Simulation summary

[GGA-PBE] Ag2PdSn (Pm), on the lattice of Ag2CuSn: mean nearest-neighbour (NN) spacing = 2.833 Å, mean Pd-site bond distance (CN = 12) = 2.927 Å
[GGA-PBEsol] layered LiTiO2, lattice parameters set to LiMoO2 values: mean nearest-neighbour (NN) spacing = 2.050 Å, mean Ti-site bond distance (CN = 6) = 2.023 Å
[GGA-PBEsol] HfTa3 (#65), +3% strain along the [001] axis, no transverse cell relaxation: mean nearest-neighbour (NN) spacing = 2.857 Å, minimum first-shell coordination distance d_min of Ta = 2.848 Å, longest Ta–neighbour distance in the first coordination sphere = 3.481 Å
[PBE+D3(BJ)] SnCuO2 (#99): mean nearest-neighbour (NN) spacing = 2.032 Å, cell parameter a = 3.848 Å, mean Cu-site bond distance (CN = 4) = 1.955 Å